[transition-state theory on r²SCAN+rVV10] amorphous Al2SiO5, reaction Al-O + HCl → Al-Cl + H-O of one molecule with one Al-O bond, at one 1.81 Å bond picked as typical, with the attacked Al bonded to 4 O, and the leaving O to 1 Si and 2 Al at angles of 112° and 122° to the bond (remark: not checked against measurements; a learned potential made the glass; other bonds change too; the search is unsure in glasses with a metal; no tunnelling or back reaction): log₁₀ of the pseudo-first-order rate constant per bond in s⁻¹, in equilibrium with gas at 1 bar and 400 °C = -9.4, log₁₀ of the pseudo-first-order rate constant per bond in s⁻¹, in equilibrium with gas at 1 bar and 900 °C = -3.1
[transition-state theory on r²SCAN+rVV10] H12Si108 model of a-Si:H with 10% H, reaction Si-H + NH3 → Si-NH2 + H2 of one molecule with one Si-H bond, at one 1.5 Å bond picked as typical, with the attacked Si bonded to H at 1.50, Si at 2.33, Si at 2.35 and Si at 2.48 Å, and the leaving H to 1 Si (remark: not checked against measurements; a learned potential made the glass; other bonds change too; some cells of the glass have a lower form; the highest of 2 saddles; no tunnelling or back reaction): log₁₀ of the pseudo-first-order rate constant per bond in s⁻¹, in equilibrium with gas at 1 bar and 400 °C = -3.3, log₁₀ of the pseudo-first-order rate constant per bond in s⁻¹, in equilibrium with gas at 1 bar and 900 °C = 0.3
[transition-state theory on r²SCAN+rVV10] vitreous Hf2Si2O5N2, reaction Si-O + HBr → Si-Br + H-O of one molecule with one Si-O bond, at one 1.67 Å bond picked as typical, with the attacked Si bonded to 2 O and 2 N, and the leaving O to 2 Si at an angle of 129° to the bond (remark: not checked against measurements; a learned potential made the glass; other bonds change too; may be several orders of magnitude too high; the search is unsure in glasses with a metal; the highest of 2 saddles; no tunnelling or back reaction): log₁₀ of the pseudo-first-order rate constant per bond in s⁻¹, in equilibrium with gas at 1 bar and 25 °C = -30.4
[transition-state theory on r²SCAN+rVV10] vitreous Zn2SiO4, reaction Zn-O + CH3OH → Zn-OCH3 + H-O of one molecule with one Zn-O bond, at one 2.11 Å bond picked as typical, with the attacked Zn bonded to 4 O, and the leaving O to 1 Si and 3 Zn at angles of 83°, 85° and 125° to the bond (remark: not checked against measurements; a learned potential made the glass; other bonds change too; the search is unsure in glasses with a metal; a higher saddle may lie on the way; no tunnelling or back reaction): log₁₀ of the pseudo-first-order rate constant per bond in s⁻¹, in equilibrium with gas at 1 bar and 400 °C = -13.1, log₁₀ of the pseudo-first-order rate constant per bond in s⁻¹, in equilibrium with gas at 1 bar and 900 °C = -6.2
[transition-state theory on r²SCAN+rVV10] vitreous TiSi2O6, reaction Si-O + H2O → Si-OH + H-O of one molecule with one Si-O bond, at one 1.64 Å bond picked for a low product, with the attacked Si bonded to 4 O, and the leaving O to 1 Si and 1 Ti at an angle of 140° to the bond (remark: not checked against measurements; a learned potential made the glass; other bonds change too; may be several orders of magnitude too high; the search is unsure in glasses with a metal; no tunnelling or back reaction): log₁₀ of the pseudo-first-order rate constant per bond in s⁻¹, in equilibrium with gas at 1 bar and 25 °C = -5.9
[transition-state theory on r²SCAN+rVV10] amorphous CaMgSi2O6, reaction Ca-O + NH3 → Ca-NH2 + H-O of one molecule with one Ca-O bond, at one 2.41 Å bond picked as typical, with the attacked Ca bonded to 7 O, and the leaving O to 1 Si and 3 Ca at angles of 98°, 101° and 161° to the bond (remark: not checked against measurements; a learned potential made the glass; other bonds change too; the search is unsure in glasses with a metal; the attacked bond doesn't fully break; includes a lasting rearrangement of the glass; no tunnelling or back reaction): log₁₀ of the pseudo-first-order rate constant per bond in s⁻¹, in equilibrium with gas at 1 bar and 400 °C = -5.9, log₁₀ of the pseudo-first-order rate constant per bond in s⁻¹, in equilibrium with gas at 1 bar and 900 °C = -1.2
[transition-state theory on r²SCAN+rVV10] vitreous SrTiO3, reaction Ti-O + H2 → Ti-H + H-O of one molecule with one Ti-O bond, at one 1.74 Å bond picked as typical, with the attacked Ti bonded to 5 O, and the leaving O to 1 Ti and 3 Sr at angles of 111°, 127° and 142° to the bond (remark: not checked against measurements; a learned potential made the glass; other bonds change too; the search is unsure in glasses with a metal; reducing the cations instead may be far more favourable; the attacked bond doesn't fully break; no tunnelling or back reaction): log₁₀ of the pseudo-first-order rate constant per bond in s⁻¹, in equilibrium with gas at 1 bar and 400 °C = -5.6, log₁₀ of the pseudo-first-order rate constant per bond in s⁻¹, in equilibrium with gas at 1 bar and 900 °C = -0.4
[transition-state theory on r²SCAN+rVV10] vitreous InGaZnO4, reaction Ga-O + NH3 → Ga-NH2 + H-O of one molecule with one Ga-O bond, at one 1.84 Å bond picked as typical, with the attacked Ga bonded to 4 O, and the leaving O to 2 Ga and 1 Zn at angles of 115° and 122° to the bond (remark: not checked against measurements; a learned potential made the glass; other bonds change too; the search is unsure in glasses with a metal; the attacked bond doesn't fully break; includes a lasting rearrangement of the glass; no tunnelling or back reaction): log₁₀ of the pseudo-first-order rate constant per bond in s⁻¹, in equilibrium with gas at 1 bar and 400 °C = -10.5, log₁₀ of the pseudo-first-order rate constant per bond in s⁻¹, in equilibrium with gas at 1 bar and 900 °C = -4.1
[transition-state theory on r²SCAN+rVV10] vitreous ZnSnO3, reaction Zn-O + NH3 → Zn-NH2 + H-O of one molecule with one Zn-O bond, at one 2.1 Å bond picked as typical, with the attacked Zn bonded to 6 O, and the leaving O to 3 Zn and 1 Sn at angles of 89°, 107° and 148° to the bond (remark: not checked against measurements; a learned potential made the glass; other bonds change too; the search is unsure in glasses with a metal; the energy may include a settling of the glass; no tunnelling or back reaction): log₁₀ of the pseudo-first-order rate constant per bond in s⁻¹, in equilibrium with gas at 1 bar and 400 °C = -8.3, log₁₀ of the pseudo-first-order rate constant per bond in s⁻¹, in equilibrium with gas at 1 bar and 900 °C = -3.0